Computed values

| Compound | Symmetry | System | Theory | Remark | Electron effective mass m* [m₀] |
|---|---|---|---|---|---|
| ScAlTaVO8 | I-4 | - | r2SCAN | - | 1.56 |
| InTe | P-6m2 | isolated sheet, 2L | r2SCAN+D3(BJ) | doubtful | 0.33 |
| InAlO3 | Cm | - | r2SCAN+D3(BJ) | - | 0.30 |
| K5Ca2P3 | I4/mmm | - | PBE | - | 0.20 |
| Zr2SnGeSi2N8 | Pm | - | LDA | - | 0.68 |
| Cd2SiGeO6 | R-3 | - | PBE | - | 0.20 |
| TiSnGeSiO8 | P1 | - | r2SCAN+D3(BJ)-ATM | - | 0.92 |
| Mg9Zn2CdO12 | C2/m | - | PBE | - | 0.33 |
| SnGe3Se2Te2 | Pm | - | PBE | - | 0.24 |
| rhombohedral Bi2Te3 | - | isolated sheet, 1L | r2SCAN+D3(BJ) | - | 0.11 |
| Ca2AsBr | P3m1 | - | MS2 | doubtful | 0.76 |
| Sn3Si2GeC6 | Cm | - | PW91 | doubtful | 0.31 |
| In3Al2P2As3 | R3m | - | r2SCAN | - | 0.09 |
| Cd2Zn2SnGe3O12 | R3 | - | PBEsol | - | 0.20 |
| In2SeS | P63mc | isolated sheet, 3L | r2SCAN+D3(BJ) | - | 0.20 |
| Hf3SSe5 | Cm | - | PBE | doubtful | 0.48 |